First-principles data

r²SCAN gives SrCuGaGe2 in I-4m2, tetragonal a perceptual lightness L* of 79, an a* value of -4, a b* coordinate in CIELAB colour space of 0.00 and a C* (CIELAB color) of 4.
r²SCAN predicts that Nd3Tl in Pm-3m, cubic has a perceptual lightness L* of 83, an a* value of -2, a b* coordinate in CIELAB colour space of 12 and a C* (CIELAB color) of 13.
r²SCAN gives ZnAs in P-1 a perceptual lightness L* of 71, an a* value of -1, a b* coordinate in CIELAB colour space of -1 and a C* (CIELAB color) of 1.
r²SCAN predicts that Y4HfZn5 in P4/mmm, tetragonal has a perceptual lightness L* of 76, an a* value of -1, a b* coordinate in CIELAB colour space of 0.00 and a C* (CIELAB color) of 1.